First-principles data

Within DFT (PBEsol), LiCu3 (Pm-3m) (shear strain of +2.4% between the [110] and [001] directions) is found to have an electronic DOS in a window of about ±0.2 eV centered on the Fermi energy of 0.344 states/eV per atom, an elastic strain energy of 1.324 meV atom⁻¹ and a shear stress of 1.614 GPa.
TiMnTe4 (P-3m1) (at a pressure of 2 GPa) was studied in rVV10, where its electronic DOS in a window of about ±0.2 eV centered on the Fermi energy equals 0.600 states/eV per atom, its spin polarisation near the Fermi level equals -21.84 % and its largest local spin magnetic moment μ_spin equals 2.895 μ_B.
CaYPd4Zn2 (P-6m2) was studied in DFT-LDA, where its electronic DOS in a window of about ±0.2 eV centered on the Fermi energy equals 0.408 states/eV per atom.
Within DFT-LDA, TiGe (Immm) is found to have an electronic DOS in a window of about ±0.2 eV centered on the Fermi energy of 0.710 states/eV per atom.
TiNbSb (I4mm) was studied in r2SCAN+SOC, where its electronic DOS in a window of about ±0.2 eV centered on the Fermi energy equals 0.558 states/eV per atom and its average electron speed at the Fermi level equals 3.889 10⁵ m/s.
SrPtAs (I4_1md) was studied in DFT (PBEsol), where its electronic DOS in a window of about ±0.2 eV centered on the Fermi energy equals 0.385 states/eV per atom, its Drude plasma energy ħω_p averaged over directions equals 3.572 eV, its unscreened plasma energy in the basal plane equals 3.739 eV, its Drude ħω_p (c-axis component) equals 3.211 eV, its orientation-averaged ρλ product equals 21.20 10⁻¹⁶ Ω m² and its ρ0λ within the basal plane equals 18.71 10⁻¹⁶ Ω m².
Ta2NbPt (P4/mmm) was studied in LDA+SOC, where its electronic DOS in a window of about ±0.2 eV centered on the Fermi energy equals 0.906 states/eV per atom and its average electron speed at the Fermi level equals 3.319 10⁵ m/s.
Within WC, KNa2As (R3m) is found to have an electronic DOS in a window of about ±0.2 eV centered on the Fermi energy of 0.169 states/eV per atom and an average electron speed at the Fermi level of 1.404 10⁵ m/s.
Within DFT (r2SCAN), V4Cr (I4/m) is found to have an electronic DOS in a window of about ±0.2 eV centered on the Fermi energy of 1.345 states/eV per atom, a shear modulus (VRH average) of 33.15 GPa, a Young's modulus (Voigt–Reuss–Hill average) of 94.41 GPa, a C11 of 277.4 GPa, a C12 of 186.3 GPa and a C13 of 153.1 GPa.
BaRuP (P4/nmm) (with the lattice vectors of SrRuP) was studied in GAM, where its electronic DOS in a window of about ±0.2 eV centered on the Fermi energy equals 0.708 states/eV per atom.
MoRuAu (I4mm) was studied in hybrid DFT (HSE06), where its electronic DOS in a window of about ±0.2 eV centered on the Fermi energy equals 0.710 states/eV per atom and its average electron speed at the Fermi level equals 3.224 10⁵ m/s.
Within PBEsol+SOC, Zr2MoRh (Fm-3m) is found to have an electronic DOS in a window of about ±0.2 eV centered on the Fermi energy of 0.831 states/eV per atom and an average electron speed at the Fermi level of 3.753 10⁵ m/s.
NbMo4Si (Amm2) (-1% strain applied along the [001] axis) was studied in AM05, where its electronic DOS in a window of about ±0.2 eV centered on the Fermi energy equals 0.825 states/eV per atom.
Within DFT (PBEsol), TaNbCo3Cu (R3m) is found to have an electronic DOS in a window of about ±0.2 eV centered on the Fermi energy of 1.191 states/eV per atom.
Within AM05, TiV2CN2 (P3m1) (on the lattice of TiW2CN2) is found to have an electronic DOS in a window of about ±0.2 eV centered on the Fermi energy of 0.772 states/eV per atom, a spin polarisation near the Fermi level of -1.21 % and a largest local spin magnetic moment μ_spin of 0.452 μ_B.
CaZnSi (P63/mmc) was studied in hybrid DFT (HSE06), where its electronic DOS in a window of about ±0.2 eV centered on the Fermi energy equals 0.111 states/eV per atom.